PbSnSSe (11-20) surface (#160), 6.4 Å thick / PBE0@PBE / ionization potential (IP): 4.99 eV
ordered Mg0.25Zn0.75S0.5Se0.5 (#156) / DFT-LDA / calculated widest gap in the density of states around E_F: 1.304 eV / calculated highest occupied to lowest unoccupied eigenvalue gap: 1.304 eV
MoRu (11-20) surface (#187), 9.6 Å thick / DFT (PBE) (remark: doubtful: it includes the strain energy of another functional's geometry) / E_surf: 2.61 J m-2
Al2Ga4P3As3 (#1), neutral gallium on the aluminum site (Ga(Al)) (next to 1 As and 3 P), pure-element reservoirs, 36-atom supercell / DFT (PBEsol) / E_form: 0.31 eV
ordered Ta0.5Nb0.5C (11-20) surface (#187), 7.6 Å thick / RPBE / work function: 3.33 eV
magnesium chromite (#141), neutral oxygen monovacancy (V(O)), 28-atom supercell / DFT (r2SCAN) / cell spin magnetic moment: 0.000 μ_B / maximum local spin moment: 3.034 μ_B
B2 MgAg (110) surface, 13.9 Å thick / PBEsol+D3 (remark: doubtful: it includes the strain energy of another functional's geometry) / E_surf: 1.42 J m-2
CdZn2O3 (#156), substitutional indium on the cadmium site (In(Cd)), 1-in-4 replacement / PBE+D3(BJ) (remark: doubtful: it includes the strain energy of another functional's geometry) / energy of substitution: -0.92 eV